DFT results

| Compound | Space group | Case | Theory | Calculated band gap [eV] | expt. |
|---|---|---|---|---|---|
| wurtzite AlN | P63mc | +3.6% biaxial strain in the (0001) plane, other dimensions held | rev-vdW-DF2 | 3.38 | unstrained AlN (2H wurtzite, P63mc): band gap 6.3 eV (direct) |
| cubic strontium titanium trioxide | #221 | +1% uniaxial strain along [001] | r²SCAN+D3(BJ) | 2.24 | unstrained SrTiO3 (Pm-3m): band gap 3.2 eV (bulk) |
| Au<sub>2</sub>S<sub>3</sub>Sn | #9 | - | SCAN | 1.39 | - |
| C<sub>7</sub>GeSi<sub>8</sub> | #156 | - | DFT (PBE) | 0.00 | - |
| YAl3N4 | Pm-3m | - | DFT (r2SCAN) | 2.18 | - |
| C<sub>4</sub>GeSi<sub>3</sub>Sn<sub>2</sub> | #160 | +0.5% biaxial strain in the (0001) plane | DFT-LDA | 0.00 | - |
| Mg5S4Se | R3m | - | PW91 | 2.71 | - |
| GeMg<sub>2</sub>O<sub>6</sub>Ti | #146 | +0.8% biaxial strain in the (0001) plane | DFT (PBE) | 3.12 | - |